First-principles data

1. Ca35ZrN12Te18 [No. 1]: r2SCAN+rVV10 (remark: the magnetic order is undecided) magnetic moment 0.0 Bohr magnetons per atom
2. CuW7(P2O7)8 [No. 2]: r2SCAN+U (remark: the magnetic order is undecided) maximum magnetic moment on an individual atom 0.97 Bohr magnetons, saturation magnetic polarisation Js 0.08 T, FM stabilisation energy against the most favourable competing order -1 meV per magnetic atom
3. FeUO4 [No. 29]: r2SCAN+U relative mass loss Δm/m0 for the first O2 release step 2.2 %
4. MnP-type PdGe [Pnma], (001) surface: DFT (r2SCAN) surface energy 1.1 J m⁻²
5. Ba2ZnO3 [C2/c]: hybrid DFT (HSE06) ΔEf -2.3 eV atom⁻¹
6. Zr8Ge7TcO32 [No. 5]: DFT (r2SCAN) ΔEf -2.8 eV atom⁻¹
7. IrSbTe [No. 198]: r2SCAN+rVV10 modulus of rigidity (G) 91 GPa, modulus of elasticity in tension 224 GPa
8. pyrite-type MgTe2, (100) surface plane: band alignment in G0W0 (on r2SCAN's bands) G0W0 ionization potential 6.12 eV, electron affinity χ at the G_0W_0 level 3.98 eV, G₀W₀ band-edge margin for HER at pH 7 0.05 eV, O₂/H₂O redox energy at pH 7 relative to the G0W0 quasiparticle VBM 0.86 eV, G₀W₀ minimum band-edge margin for overall water splitting at neutral pH on the lowest-energy surface 0.05 eV